Simulation summary

compound; symmetry; system; method; remark; result
cubic Sc2O3; Ia-3, cubic; H in an interstitial position, lowest-energy structure taken separately for each charge; HSE06; not checked against measurements; "relaxation volume ΔV_rel of the +1 charge state, Fermi energy at the valence band edge 2.6 Å³; relaxation volume (charge state +1, electron reservoir at the CBM) 3.9 Å³; min. slope of formation energy vs. (001) biaxial tensile strain across orientational variants of the defect, q = +1, E_F = VBM -51 meV/%; biaxial strain coefficient of the defect formation energy ((001) plane, tensile positive), highest value over all orientations, charge state +1, Fermi energy at the valence-band edge 3 meV/%; strain derivative of the defect formation energy for uniaxial stress along [110] (tensile strain positive), charge state +1, E_F at the VBM, minimum over defect orientations -28 meV/%; max ∂E_form/∂ε for [110] uniaxial stress, tension positive, maximum taken over orientations, charge state q = +1, ε_F = VBM 10 meV/%"
3C-SiC; F-43m, cubic; interstitial C, lowest-energy structure taken separately for each charge; r2SCAN; not checked against measurements; "relaxation volume ΔV_rel of the +2 charge state, Fermi energy at the valence band edge 11.5 Å³; relaxation volume (charge state +2, electron reservoir at the CBM) 10.6 Å³; min. slope of formation energy vs. (001) biaxial tensile strain across orientational variants of the defect, q = +2, E_F = VBM -257 meV/%; biaxial strain coefficient of the defect formation energy ((001) plane, tensile positive), highest value over all orientations, charge state +2, Fermi energy at the valence-band edge -144 meV/%; strain derivative of the defect formation energy for uniaxial stress along [110] (tensile strain positive), charge state +2, E_F at the VBM, minimum over defect orientations -136 meV/%; max ∂E_form/∂ε for [110] uniaxial stress, tension positive, maximum taken over orientations, charge state q = +2, ε_F = VBM -77 meV/%"
CuAl2; I4/mcm; Ga on Cu's site; r2SCAN; -; "point-defect relaxation volume from a 192-site supercell calculation 7.3 Å³; shortest defect–Cu distance 2.38 Å; Bader charge of the Ga defect atom -1.63 e"
c-Si; -; Si–As defect pair (Si(i)–As(Si)), lowest-energy structure taken separately for each charge; DD-r2SCAN; the pair may not be bound; "relaxation volume ΔV_rel of the +3 charge state, Fermi energy at the valence band edge 15.5 Å³; relaxation volume (charge state +3, electron reservoir at the CBM) 7.3 Å³; min. slope of formation energy vs. (001) biaxial tensile strain across orientational variants of the defect, q = +3, E_F = VBM -128 meV/%; biaxial strain coefficient of the defect formation energy ((001) plane, tensile positive), highest value over all orientations, charge state +3, Fermi energy at the valence-band edge -108 meV/%; strain derivative of the defect formation energy for uniaxial stress along [110] (tensile strain positive), charge state +3, E_F at the VBM, minimum over defect orientations -60 meV/%; max ∂E_form/∂ε for [110] uniaxial stress, tension positive, maximum taken over orientations, charge state q = +3, ε_F = VBM -45 meV/%"
Si2N2O; Cmc21; Ni on Si's site, in its lowest form at each charge; DD-r2SCAN; not checked against measurements; "relaxation volume ΔV_rel of the -2 charge state, Fermi energy at the valence band edge 14.4 Å³; relaxation volume (charge state -2, electron reservoir at the CBM) -5.9 Å³"
hcp Ru; P6_3/mmc, hexagonal; Cd on a lattice site; RPBE; the same calculation in PBEsol missed its lab check; "relaxation volume 5.5 Å³; strain derivative of the formation energy under tensile biaxial strain in the (001) plane -109 meV/%; strain coefficient of the formation energy for uniaxial stress along [100], tension positive -41 meV/%"
InGaZnO4; P2/m, monoclinic; O–Si defect pair (O(i)–Si(Ga)), no cation disorder, lowest-energy defect geometry at each charge; r2SCAN; not checked against measurements; "relaxation volume ΔV_rel of the +1 charge state, Fermi energy at the valence band edge 5.8 Å³; relaxation volume (charge state +1, electron reservoir at the CBM) 9.0 Å³; gradient of formation energy against tensile biaxial strain, (001) plane, charge +1, p-type limit (E_F at VBM) 71 meV/%; ∂E_form/∂ε for [100] uniaxial loading with free lateral relaxation, tensile strain positive, charge +1, Fermi energy at the VBM -18 meV/%"
RuAl; Pm-3m, cubic; substitutional vanadium on the Ru site; r2SCAN; -; "point-defect relaxation volume from a 216-site supercell calculation 2.7 Å³; shortest defect–Ru distance 2.63 Å; displacement of the V defect atom from its site center 0.19 Å; Bader charge of the V defect atom 0.81 e"
Mo3Si; Pm-3n, cubic; F in an interstitial position, most favorable position, F surrounded by 1 Si and 3 Mo atoms; r2SCAN; rough, from a coarse k-mesh; relaxation volume 11.5 Å³
corundum (Al2O3); -; substitutional Y on the Al site, lowest-energy structure taken separately for each charge; DD-r2SCAN; not checked against measurements; "V_rel (q = 0) 13.0 Å³; formation energy sensitivity to equibiaxial tensile strain in the (001) plane for the defect with charge 0, ∂E_form/∂ε -464 meV/%; strain derivative of the defect formation energy under uniaxial tension along [100], charge state 0 -164 meV/%"
RhAl; Pm-3m, cubic; migration of the Cl interstitial, highest-energy TS for 3D migration, Cl coordination: 4 Al + 2 Rh; r2SCAN; rough, from a coarse k-mesh; relaxation volume 27.4 Å³
HfSiO4; I41/amd; interstitial In, in the lowest form on its migration path; PBEsol; "a rival form or path lies close; not checked against measurements"; "relaxation volume ΔV_rel of the +3 charge state, Fermi energy at the valence band edge 17.4 Å³; relaxation volume (charge state +3, electron reservoir at the CBM) 28.4 Å³"
wurtzite AlN; P63mc; C on Al's site, in its lowest form at each charge; r2SCAN; not checked against measurements; "relaxation volume ΔV_rel of the -1 charge state, Fermi energy at the valence band edge -5.0 Å³; relaxation volume (charge state -1, electron reservoir at the CBM) -11.7 Å³; gradient of formation energy against tensile biaxial strain, (001) plane, charge -1, p-type limit (E_F at VBM) -25 meV/%; strain derivative of the defect formation energy for uniaxial stress along [100] (tensile strain positive), charge state -1, E_F at the VBM, minimum over defect orientations -55 meV/%; max ∂E_form/∂ε for [100] uniaxial stress, tension positive, maximum taken over orientations, charge state q = -1, ε_F = VBM 84 meV/%"
wurtzite ZnO; -; substitutional As on the O site, lowest-energy structure taken separately for each charge; DD-r2SCAN; not checked against measurements; "relaxation volume ΔV_rel of the -1 charge state, Fermi energy at the valence band edge 15.7 Å³; relaxation volume (charge state -1, electron reservoir at the CBM) 13.2 Å³; gradient of formation energy against tensile biaxial strain, (001) plane, charge -1, p-type limit (E_F at VBM) -142 meV/%; ∂E_form/∂ε for [100] uniaxial loading with free lateral relaxation, tensile strain positive, charge -1, Fermi energy at the VBM -39 meV/%"
bixbyite In2O3; -; vacancy–S defect pair (Vac(O)–S(O)), ground-state configuration along the migration path; r2SCAN; "a rival form or path lies close; not checked against measurements"; "relaxation volume ΔV_rel of the +2 charge state, Fermi energy at the valence band edge 11.7 Å³; relaxation volume (charge state +2, electron reservoir at the CBM) 22.5 Å³"
α-CaF2; -; substitutional Na on the Ca site, lowest-energy structure taken separately for each charge; DD-r2SCAN; not checked against measurements; "relaxation volume ΔV_rel of the +1 charge state, Fermi energy at the valence band edge 4.8 Å³; relaxation volume (charge state +1, electron reservoir at the CBM) 16.2 Å³"
ordered Hf0.5Zr0.5O2; Pc, monoclinic; substitutional Ta on the Hf site, ordered alloy, lowest-energy configuration for each charge state; HSE06; not checked against measurements; "relaxation volume ΔV_rel of the -1 charge state, Fermi energy at the valence band edge 1.0 Å³; relaxation volume (charge state -1, electron reservoir at the CBM) -0.8 Å³"
TiSi2; Fddd, orthorhombic; substitutional Nb on the Ti site, lattice parameters ordered a < b < c; r2SCAN; -; "point-defect relaxation volume from a 192-site supercell calculation 1.8 Å³; shortest defect–Si distance 2.58 Å; Bader charge of the Nb defect atom 0.85 e"
zinc-blende InP; F-43m; interstitial Li, in the lowest form on its migration path; PBEsol; the same calculation in r2SCAN missed its lab check; "relaxation volume ΔV_rel of the +1 charge state, Fermi energy at the valence band edge 8.5 Å³; relaxation volume (charge state +1, electron reservoir at the CBM) 21.4 Å³"
fcc Cu; -; Rh on a lattice site; RPBE; the same calculation in PBEsol missed its lab check; "relaxation volume 2.5 Å³; strain derivative of the formation energy under tensile biaxial strain in the (111) plane -26 meV/%; strain coefficient of the formation energy for uniaxial stress along [100], tension positive -4 meV/%"
beta-Ga2O3; -; substitutional Na on the Ga site, lowest-energy structure taken separately for each charge; DD-r2SCAN; not checked against measurements; "V_rel (q = 0) 8.1 Å³; formation energy sensitivity to equibiaxial tensile strain in the (001) plane for the defect with charge 0, ∂E_form/∂ε -126 meV/%; strain derivative of the defect formation energy under uniaxial tension along [100], charge state 0 31 meV/%"
zinc-blende Si0.5Ge0.5; -; substitutional Pt on the Si site, ordered alloy, lowest-energy configuration for each charge state; HSE06; "the same atoms are lower as another defect; the spin is unsure; not checked against measurements"; "V_rel (q = 0) 0.6 Å³; minimum dE_f/dε over defect orientations for biaxial tensile strain in the (001) plane, charge state 0 -80 meV/%; max. slope of formation energy vs. (001) biaxial tensile strain across orientational variants of the defect, charge 0 148 meV/%; strain derivative of the defect formation energy for uniaxial stress along [110] (tensile strain positive), charge state 0, minimum over defect orientations -39 meV/%; rate of change of the formation energy with uniaxial-stress tensile strain along [110], q = 0, highest value over orientations 71 meV/%"
diamond (C); -; H–H defect pair (H(i)–H(i)), lowest-energy structure taken separately for each charge; HSE06; -; "V_rel (q = 0) 7.5 Å³; formation energy sensitivity to equibiaxial tensile strain in the (001) plane for the defect with charge 0, ∂E_form/∂ε -389 meV/%; strain derivative of the defect formation energy for uniaxial stress along [110] (tensile strain positive), charge state 0, minimum over defect orientations -282 meV/%; rate of change of the formation energy with uniaxial-stress tensile strain along [110], q = 0, highest value over orientations -103 meV/%"
CuAu-I ordered InGaAs2; P-4m2; As on Ga's site, an ordered alloy, in its lowest form at each charge; r2SCAN; not checked against measurements; "relaxation volume ΔV_rel of the +1 charge state, Fermi energy at the valence band edge 10.3 Å³; relaxation volume (charge state +1, electron reservoir at the CBM) 25.7 Å³; gradient of formation energy against tensile biaxial strain, (001) plane, charge +1, p-type limit (E_F at VBM) -83 meV/%; strain derivative of the defect formation energy, dE_f/dε, for uniaxial tensile stress along [100] (tetragonal cell axes), q = +1, E_F at the VBM -41 meV/%"